Computed values

| Crystal | System | Functional | Remark | Thermochemical onset at 0 K [eV] |
|---|---|---|---|---|
| gas-phase reaction e + GaCl3(OH2) → GaCl2(OH2) + Cl⁺ + 2e | - | B2GP-PLYP-D3(BJ)//ωB97X-D3(BJ) | not checked against measurements | 17.21 |
| the gas-phase dissociative ionization e⁻ + CoOI → CoI⁺ + O + 2 e⁻ | - | PBE0-D3(BJ)//ωB97X-D3(BJ) | not checked against measurements; an electronic state is unsure | 12.17 |
| gas-phase dissociative electron attachment e⁻ + TeH(tBu) → TeH + tBu⁻ | - | ωB97M-V//ωB97X-D3(BJ) | not checked against measurements | 2.09 |
| the gas-phase dissociative ionization e⁻ + Zr(OiPr)4 → Zr(OiPr)3⁺ + OiPr + 2 e⁻ | - | B2GP-PLYP-D3(BJ)//ωB97X-D3(BJ) | not checked against measurements | 10.60 |
| dissociative attachment of a free electron to ZrCl4(CO) (gas phase, products ZrCl3(CO)⁻ and Cl) | - | PBE0-D3(BJ)//ωB97X-D3(BJ) | not checked against measurements | 1.84 |
| dissociative attachment of a free electron to CoCl2Br (gas phase, products CoCl2⁻ and Br) | - | PBE0-D3(BJ)//ωB97X-D3(BJ) | not checked against measurements | -1.00 |
| OH⁻ formation from HfCl(OH)3 by gas-phase DEA with loss of neutral HfCl(OH)2 | - | ωB97M-V//ωB97X-D3(BJ) | not checked against measurements | 4.01 |
| gas-phase dissociative electron attachment e⁻ + InCl2(OPh) → InCl2⁻ + OPh | - | B2GP-PLYP-D3(BJ)//ωB97X-D3(BJ) | not checked against measurements; spin-contaminated | -0.93 |
| gas-phase dissociative electron attachment e⁻ + InMe2(NSi2H6) → InMe2 + NSi2H6⁻ | - | B2GP-PLYP-D3(BJ)//ωB97X-D3(BJ) | not checked against measurements | 0.87 |
| the gas-phase dissociative ionization e⁻ + 1,2,4,5-C6H2F4 → C6H2F3 (SMILES Fc1[c]cc(F)c(F)c1) + F⁺ + 2 e⁻ | parent molecule: 1,2,4,5-tetrafluorobenzene | ωB97M-V//ωB97X-D3(BJ) | - | 22.84 |
| electron-induced dipolar dissociation of gaseous CF3OCH3 into F⁻ and CH3OCF2⁺ | parent molecule: methyl trifluoromethyl ether | CCSD(T)//ωB97X-D3(BJ) | not checked against measurements | 9.34 |
| electron-induced dipolar dissociation of gaseous MoOCl into Cl⁻ and MoO⁺ | - | PBE0-D3(BJ)//ωB97X-D3(BJ) | not checked against measurements; a ground state's spin is unsure | 8.77 |
| the gas-phase dissociative ionization e⁻ + GaMe2(NCO) → GaMe(NCO) + CH3⁺ + 2 e⁻ | - | CCSD(T)//ωB97X-D3(BJ) | not checked against measurements | 13.07 |
| the gas-phase dissociative ionization e⁻ + Al(allyl) → Al⁺ + allyl + 2 e⁻ | - | r2SCAN-D4//ωB97X-D3(BJ) | not checked against measurements | 8.72 |
| gas-phase dissociative electron attachment e⁻ + MoEtCl3 → MoEtCl2 + Cl⁻ | - | CCSD(T)//ωB97X-D3(BJ) | not checked against measurements | 0.21 |
| CH⁻ formation from C4H2 by gas-phase DEA with loss of neutral CHCC | parent molecule: butadiyne | r2SCAN-D4//ωB97X-D3(BJ) | not checked against measurements | 7.25 |
| the gas-phase dissociative ionization e⁻ + nPrOH → CH3CH2CH2O + H⁺ + 2 e⁻ | parent molecule: 1-propanol | ωB97M-V//ωB97X-D3(BJ) | - | 17.79 |
| gas-phase ion-pair formation e⁻ + W(tBu)F5 → W(tBu)F4⁺ + F⁻ + e⁻ | - | B2GP-PLYP-D3(BJ)//ωB97X-D3(BJ) | not checked against measurements | 8.68 |
| Hf⁺ + NH2⁻ ion-pair channel in electron collisions with gas-phase Hf(NH2) | - | CCSD(T)//ωB97X-D3(BJ) | not checked against measurements; an atom's spin-orbit lowering may be too small | 10.16 |
| OH⁻ formation from Ru(OH)2 by gas-phase DEA with loss of neutral Ru(OH) | - | B2GP-PLYP-D3(BJ)//ωB97X-D3(BJ) | not checked against measurements | 2.26 |
| gas-phase reaction e + TiHCl2 → TiHCl + Cl⁺ + 2e | - | CCSD(T)//ωB97X-D3(BJ) | not checked against measurements | 17.67 |
| dissociative attachment of an electron to an isolated SnF4(thf) molecule to give atomic fluorine and a SnF3(thf)⁻ anion made up of loosely bound fragments | thf: tetrahydrofuran | ωB97M-V//ωB97X-D3(BJ) | not checked against measurements | 1.02 |
| gas-phase dissociative ionization e⁻ + GaMe2(OiPr) → GaMe2 + OiPr⁺ (rearranged) + 2 e⁻ | - | B2GP-PLYP-D3(BJ)//ωB97X-D3(BJ) | not checked against measurements | 9.82 |
| SH⁻ formation from PCl2(SH) by gas-phase DEA with loss of neutral PCl2 | - | CCSD(T)//ωB97X-D3(BJ) | not checked against measurements | 0.36 |
| gas-phase dissociative ionization e⁻ + GaMe(nPr) → Ga(nPr) + CH3⁺ + 2 e⁻ | - | B2GP-PLYP-D3(BJ)//ωB97X-D3(BJ) | not checked against measurements | 11.20 |
| dissociative attachment of a free electron to TaOBr (gas phase, products TaO⁻ and Br) | - | ωB97M-V//ωB97X-D3(BJ) | not checked against measurements; a ground state's spin is unsure | 2.74 |
| ion-pair production in the gas phase (e + CrO2(OH)2 → CrO2(OH)⁺ + OH⁻ + e) | - | B2GP-PLYP-D3(BJ)//ωB97X-D3(BJ) | not checked against measurements | 11.63 |
| gas-phase dissociative ionization e⁻ + TiCl3(NHMe) → TiCl3 + NHMe⁺ (rearranged) + 2 e⁻ | - | B2GP-PLYP-D3(BJ)//ωB97X-D3(BJ) | not checked against measurements | 9.42 |
| gas-phase ion-pair formation e⁻ + SiCl2(NHtBu) → SiCl2⁻ + NHtBu⁺ (rearranged) + e⁻ | - | B2GP-PLYP-D3(BJ)//ωB97X-D3(BJ) | not checked against measurements | 6.37 |
| dissociative attachment of a free electron to an isolated LaBr molecule to form La⁻ and Br | - | ωB97M-V//ωB97X-D3(BJ) | not checked against measurements; includes a large, rough spin-orbit shift; a ground state's spin is unsure; spin-contaminated; an atom's spin-orbit lowering may be too small | 4.16 |
| gas-phase dissociative electron attachment e⁻ + Al(hfac) → Al + hfac⁻ | hfac: hexafluoroacetylacetonato | ωB97M-V//ωB97X-D3(BJ) | not checked against measurements | 1.34 |
| OH⁻ formation from Pt(OH)2 by gas-phase DEA with loss of neutral Pt(OH) | - | ωB97M-V//ωB97X-D3(BJ) | not checked against measurements; a ground state's spin is unsure | 1.78 |